First-principles data

| Formula | Space group | Case | Theory | Remark | Energy relative to the unstrained cell [meV/atom] |
|---|---|---|---|---|---|
| Ta4Pt5Pd | P4/mmm | +3% uniaxial strain along [100] | r²SCAN | doubtful | 12.13 |